Calculated properties

r2SCAN run on La2Ga2Ge (space group No. 12) finished: avg. Bader charge (La) = 1.34 e, avg. Bader charge (Ga) = -0.78 e, avg. Bader charge (Ge) = -1.13 e
r2SCAN run on chromium tetraphosphide (CrP4) (space group No. 9) finished: avg. Bader charge (Cr) = 0.97 e, avg. Bader charge (P) = -0.24 e
r2SCAN+U run on Sr2FeTiO6 (space group No. 225) finished: avg. Bader charge (Sr) = 1.63 e, avg. Bader charge (Fe) = 1.98 e, avg. Bader charge (Ti) = 2.34 e, avg. Bader charge (O) = -1.26 e
r2SCAN+U run on Ru-1212 (Ru-1212) (space group No. 123) finished: avg. Bader charge (Sr) = 1.65 e, avg. Bader charge (Gd) = 2.14 e, avg. Bader charge (Cu) = 1.12 e, avg. Bader charge (Ru) = 2.15 e, avg. Bader charge (O) = -1.23 e
r2SCAN run on CoMnS4 (space group No. 14) finished: avg. Bader charge (Co) = 0.75 e, avg. Bader charge (Mn) = 1.04 e, avg. Bader charge (S) = -0.45 e
r2SCAN+rVV10 run on Ba2AuAl (space group No. 160) finished: avg. Bader charge (Ba) = 0.83 e, avg. Bader charge (Au) = -2.20 e, avg. Bader charge (Al) = 0.54 e
r2SCAN run on Y4Rh2In5 (space group P2/m) finished: avg. Bader charge (Y) = 1.58 e, avg. Bader charge (Rh) = -1.59 e, avg. Bader charge (In) = -0.63 e
r2SCAN+rVV10 run on C30H48O (space group No. 1) finished: avg. Bader charge (C) = 0.04 e, avg. Bader charge (H) = 0.00 e, avg. Bader charge (O) = -1.20 e